DFT results

Within ωB97M-V/SMD//B3LYP-D4, the aqueous cleavage of the Sc-O bond of Sc(OH)F(H2O)-OSc(OH)2(H2O) (a cluster model of Sc2O3) by HF with H3O⁺ (3 further explicit waters, etchant at 1 mol/L, its parts already together, a path on which the metal first binds the new group) (remark: this method missed its lab check; the metal has fewer neighbors than in many solids, so may react far more easily than its film; the metal may hold too few waters; ωB97M-V's barriers on metals are below measured ones; forms with a further bridge, which can be much lower, were left out) is found to have a Gibbs energy of activation at 25 °C taken as the largest increase from the reactants or any preceding minimum of 52.7 kJ/mol and a log₁₀(k_TST/s⁻¹) per bond (25 °C, [preassociated etchant] = 1 M) of 3.6.